Computed values

1. monoclinic ordered Sc0.6In0.4N [C2/m], [001] axis strained by +1%, remaining dimensions unchanged: PBE (remark: doubtful: the differences between the cells may be largely numerical noise or rounding) me* 0.51 m₀
2. trigonal ordered Hf0.5Ti0.5S2 [P-3m1], +1.2% uniaxial deformation along [0001]: optB88-vdW me* 0.78 m₀
3. monoclinic MgTiO3 [C2/m], +3% (001) biaxial strain: PBE (remark: doubtful) me* 4.58 m₀
4. monoclinic Hf2TiGeO8 [P2], +0.75% uniaxial deformation along [001]: r²SCAN (remark: doubtful) me* 1.28 m₀
5. Mg2LaTaO6 [R-3], +2% biaxial strain in the (0001) plane: MS2 me* 0.86 m₀
6. monoclinic ZrPtS4 [C2/m]: PBE+D3(BJ) me* 0.40 m₀
7. tetragonal Ba2ZrSnO6 [P4/mmm], +1.2% (001) biaxial strain: mBJ me* 0.34 m₀
8. HfZrO4 [Pc], -1% biaxial strain in the (001) plane: PBEsol me* 1.67 m₀
9. CsKTe [F-43m]: LDA me* 0.30 m₀
10. LiBiZr2O6 [R3]: AM05 me* 0.72 m₀
11. wurtzite MgTe [P63mc], under biaxial strain of +3% in the (10-10) plane, other dimensions fixed: PBE me* 0.17 m₀
12. monoclinic CdTa2O6 [C2/m]: PBEsol me* 0.89 m₀
13. trigonal ordered Ga0.5Al0.5BN2 [P3m1]: revPBE me* 0.73 m₀
14. hexagonal Na2CO3, +3% (0001) biaxial strain: WC me* 0.61 m₀
15. GeSb2Se2Te2, freestanding sheet, -0.75% in-plane biaxial strain: PBE (remark: doubtful) me* 0.14 m₀
16. monoclinic Al2B3N3P2 [Cm], under an applied pressure of 5 GPa: rVV10 me* 0.46 m₀